| Crystal | Space group | Case | Functional | Remark | Result |
|---|---|---|---|---|---|
| orthorhombic SnIr3Ti3Li3Si2 | No. 44 | +1.5% biaxial strain in the (100) plane | PET-OMAD-S (machine-learned potential) | without LO-TO splitting | highest phonon wavenumber at q = 0 (without LO–TO splitting) 476 cm-1 |
| rhombohedral OsThH6 | No. 166 | - | AK13 | - | harmonic mean of the directional hole effective masses 2.591 m₀ |
| tetragonal PdMoTa4 | No. 123 | - | vdW-DF3-opt1 | - | density of electronic states g(E) within roughly 0.2 eV on either side of the Fermi level 0.926 states/eV per atom |
| monoclinic Zn10TiZr | No. 12 | - | r2SCAN meta-GGA | - | mass per unit volume 7.287 g cm⁻³; average nearest-neighbor distance 2.646 Å; lattice constant a 7.963 Å; b-axis length 8.131 Å; unit-cell parameter c 5.920 Å; angle between the a and c axes of the conventional cell 109.5 degrees |
| tetragonal Ga3Y6Ca2Si | No. 107 | - | GGA-PBEsol | - | calculated electronic band gap 0.00 eV |
| trigonal Ga3N2As | No. 156 | - | PET-MAD-S 1.6 (machine-learned potential) | - | atomic volume 14.6 Å3/atom |
| cubic IrNaRbCsCl6 | No. 216 | - | r2SCAN meta-GGA | - | E_form -1.65 eV atom⁻¹ |
| NbV3Ni8 | Immm | -0.5% biaxial strain in the (001) plane | HSE06 hybrid DFT | - | density of electronic states g(E) within roughly 0.4 eV on either side of the Fermi level 0.362 states/eV per atom; strain-induced change in total energy 0.847 meV atom⁻¹; average in-plane normal stress (+ tensile, − compressive) -2.413 GPa |
| trigonal Ir2Ni | No. 164 | - | optB88-vdW | - | calculated electronic band gap 0.00 eV |
| titanite-type CaGe2O5 | C2/c | -1% uniaxial strain along [010] | r2SCAN meta-GGA | - | maximum distance from Ge to its first-shell neighbors 1.944 Å; mean ε_trans 0.296 % |
| monoclinic TlKRb2I4 | No. 10 | +1.2% uniaxial strain along [100] | r2SCAN meta-GGA | - | lattice constant a 8.968 Å; b-axis length 5.100 Å; unit-cell parameter c 8.815 Å; mass per unit volume 4.026 g cm⁻³; average nearest-neighbor distance 3.593 Å; shortest center-to-vertex distance in the Tl coordination polyhedron 3.564 Å |
| orthorhombic ZnPd4La | No. 65 | -4.5% biaxial strain in the (100) plane | r2SCAN meta-GGA | - | density of electronic states g(E) within roughly 0.2 eV on either side of the Fermi level 0.321 states/eV per atom; strain-induced change in total energy 50.25 meV atom⁻¹; average in-plane normal stress (+ tensile, − compressive) -10.01 GPa |